Compound; System; Theory; Remark; Result
α-cristobalite SiO2(101) with single silanols (one OH per surface Si) at 4.9 per nm²; "reaction O-Ni(C5H5)* + H2S → O-Ni(SH)* + CpH (co-reactant's ligand exchange; following O-H* + NiCp2 → O-Ni(C5H5)* + CpH; the grafted Ni is bonded to one O of the surface), cell cross-section 1.63 nm² parallel to the surface"; ωB97M-V//r²SCAN+rVV10; not checked against measurements; "adsorption energy before reaction (negative if bound) -0.34 eV; reaction energy (from the separated reactants to the separated products) 0.51 eV; reaction energy (from the separated reactants to the separated products, at the best site found) 0.34 eV; reaction energy (from the separated reactants to the adsorbed products, before desorption) -0.05 eV; desorption energy of the gaseous product 0.56 eV"
(110) surface of diamond covered with hydrogen except at the reaction site; reaction B(CH3)3(g) → B(CH3)2* + CH3* (dissociative adsorption) at two bonded surface atoms (bare C and bare C), cell cross-section 1.07 nm² parallel to the surface; rev-vdW-DF2//r²SCAN+rVV10; not checked against measurements; "adsorption energy before reaction (negative if bound) -0.41 eV; reaction energy (from the separated reactants to the product) -0.65 eV"
(2×1) Si0.5Ge0.5(100) with one hydrogen atom chemisorbed on each atom of the surface dimers; etch step (*Ge)2(*SiH)Ge• + COF2(g) → (*Ge)2(*SiH)GeF + COF(g) (the dangling bond taking F from COF2), computational cell spanning 1.22 nm² in the surface plane; HSE06-D3(BJ)//r²SCAN+rVV10; "not checked against measurements; one random arrangement of the alloy"; "adsorption energy before reaction (negative if bound) -0.21 eV; reaction energy (from the separated reactants to the separated products) 0.57 eV; reaction energy (from the separated reactants to the adsorbed products, before desorption) 0.32 eV; desorption energy of the gaseous product 0.25 eV"
GeO2(110) (rutile, P4_2/mnm, clean surface); etch step COF2(g) → COF (on 1 O) + F (on 1 Ge) (COF2 breaking its C-F bond), computational cell spanning 1.07 nm² in the surface plane; RPBE//r²SCAN+rVV10; "not checked against measurements; sensitive to the slab's thickness"; "adsorption energy before reaction (negative if bound) 0.14 eV; reaction energy (from the separated reactants to the product) -0.54 eV"